DFT results

rev-vdW-DF2 run on cyclo[C(CH2CH3)(SiI3)CHCHCHCH]/CsCl-type RuSi(110) (Ru/Si termination) (remark: this method missed its lab check on binding energies) finished: harmonic free energy of adsorption at 10 Pa (200 °C) = 0.03 eV, harmonic free energy of adsorption at 10 Pa (300 °C) = 0.32 eV, harmonic free energy of adsorption at 10 Pa (400 °C) = 0.61 eV
optB88-vdW//rev-vdW-DF2 run on SiFI3/TaSi2(10-12) (Si-terminated) (remark: the same calculation in rev-vdW-DF2 missed its lab check on binding energies) finished: harmonic free energy of adsorption at 10 Pa (200 °C) = 0.58 eV, harmonic free energy of adsorption at 10 Pa (300 °C) = 0.85 eV, harmonic free energy of adsorption at 10 Pa (400 °C) = 1.11 eV
r2SCAN+rVV10//rev-vdW-DF2 run on Pt(CH2CHCH2)2 on the silicon-terminated PtSi(011) surface, Miller index referred to axes b < a < c (remark: the same calculation in rev-vdW-DF2 missed its lab check on binding energies) finished: harmonic free energy of adsorption at 10 Pa (200 °C) = -3.05 eV, harmonic free energy of adsorption at 10 Pa (300 °C) = -2.77 eV, harmonic free energy of adsorption at 10 Pa (400 °C) = -2.49 eV
RPBE//rev-vdW-DF2 run on MoOF* on Mo(111) (remark: the same calculation in rev-vdW-DF2 missed its lab check on binding energies) finished: harmonic free energy of adsorption at 10 Pa (200 °C) = -3.81 eV, harmonic free energy of adsorption at 10 Pa (300 °C) = -3.51 eV, harmonic free energy of adsorption at 10 Pa (400 °C) = -3.22 eV